Ru at the Σ5 (310)/[001] symmetric tilt GB in body-centred cubic Mo (0.78 nm² per solute atom) was studied in RPBE (remark: only its sign in r2SCAN was checked against measurements), where its change in Griffith work of interfacial separation per solute atom (Rice-Wang, negative if embrittling), solute at the energetically preferred site on either fracture surface equals -0.28 eV.